Simulation summary

formula & system & functional & remark & result \\
\hline
AlI$_3$* → AlI$_2$* + I* step on Al/Ni-terminated NiAl(110) carrying 2.4 preadsorbed acetylacetonate (acac) ligands per nm² & 1.64 nm² cell, acac: acetylacetonate & harmonic transition-state theory on optB88-vdW//rev-vdW-DF2 & the same calculation in rev-vdW-DF2 missed its lab check on clean surfaces' barriers; it may split as it lands; the saddle has no imaginary mode on a rigid slab; DFT didn't follow the whole path; may be too fast, as any rise to the separated fragments isn't counted & log10 of the forward rate constant in s⁻¹ at 200 °C 11.6; log10 of the forward rate constant in s⁻¹ at 300 °C 11.7; log10 of the forward rate constant in s⁻¹ at 400 °C 11.8 \\
reaction Mo(PhEt)2* + O* → Mo(PhEt)* + cyclo[C(CH2CH3)(O)CHCHCHCHCH]* on Mo(321) precovered with 7.8 O per nm² & 1.67 nm² cell, PhEt: ethylbenzene & harmonic transition-state theory on RPBE//rev-vdW-DF2 & a pose with a barely broken bond is lower; an adsorbate's ring lies on the surface, and has nearly left its metal; an adsorbed state may be short-lived; the layer rearranges into a higher form than its reference, and a lower one may exist; the barrier may be far too high, as the path may not begin at the reactant's lowest pose; the path may rise further; the barrier may be too low, as DFT didn't follow the whole path; a lower path may have been missed; only an estimate, as no saddle converged; may be too fast, as any rise to the separated fragments isn't counted & lg(k$_f$/s⁻¹) at 200 °C, site-normalised, unit coverages -32.4; lg(k$_f$/s⁻¹) at 300 °C, site-normalised, unit coverages -24.9; lg(k$_f$/s⁻¹) at 400 °C, site-normalised, unit coverages -19.6 \\